* alpha-quartz SiO2 [P3221], interstitial C, charge +1, spin 1/2, about C1 symmetry, nucleus: C with 1 O at 1.17 Å and 2 Si at 1.97 to 2.00 Å, part of the defect, 1.17 Å from the atom with the most spin: DD-PBE0 on HSE06 geometries (remark: a lower, rearranged state exists) A_iso(¹³C) -76.3 MHz, anisotropic ¹³C HFC A_aniso (A∥ = A_iso + 2A_aniso) 26.5 MHz, Voronoi atomic spin population ρ 0.203 electrons
* 4H-silicon carbide [No. 186], cobalt replacing silicon, 4H polytype, charge -2, spin 3/2, on the hexagonal site of Si, about C3v symmetry, nucleus: C with 4 Si at 1.87 to 1.91 Å, 4.78 Å from the atom with the most spin, mean of 3 alike: HSE06 A_iso(¹³C) 1.46 MHz, anisotropic ¹³C HFC A_aniso (A∥ = A_iso + 2A_aniso) 0.24 MHz, Voronoi atomic spin population ρ 0.004 electrons, s-orbital spin population in the atom's PAW sphere 0.001 electrons, p-orbital spin population in the atom's PAW sphere 0.001 electrons
* C (carbon) [No. 227], substitutional nitrogen atom next to a hydrogen interstitial, charge +1, spin 1/2, about C3v symmetry, nucleus: C with 1 H at 1.20 Å and 3 C at 1.48 Å, with the most spin: PBEsol on HSE06 geometries A_iso(¹³C) 46.7 MHz, anisotropic ¹³C HFC A_aniso (A∥ = A_iso + 2A_aniso) 57.2 MHz, Voronoi atomic spin population ρ 0.363 electrons
* ordered Hf0.5Zr0.5O2 [No. 7], carbon replacing oxygen next to a missing oxygen atom, polar orthorhombic phase, Hf and Zr in alternate (001) planes, charge +3, spin 1/2, on the O site with 1 Hf and 2 Zr at a mean 2.11 Å and the O site with 2 Hf and 1 Zr at a mean 2.11 Å, about C1 symmetry, nucleus: C with 1 O at 1.40 Å, 2 Hf at 2.19 to 2.42 Å and 1 Zr at 2.27 Å, part of the defect and with the most spin: DD-PBE0 on HSE06 geometries A_iso(¹³C) 57.1 MHz, anisotropic ¹³C HFC A_aniso (A∥ = A_iso + 2A_aniso) 63.0 MHz, Voronoi atomic spin population ρ 0.651 electrons